First-principles data

| Crystal | Symmetry | Functional | Strong optical absorption onset E_onset at 10 μm⁻¹ [eV] | Reflectance R at λ = 589 nm [%] | n(589 nm) | Imaginary part of the refractive index at 589 nm | n(193 nm) | Imaginary part of the refractive index at 193 nm |
|---|---|---|---|---|---|---|---|---|
| SrPbHf2O6 | Imm2 | r2SCAN | 4.420 | 15.20 | 2.278 | 0.000 | 2.589 | 1.357 |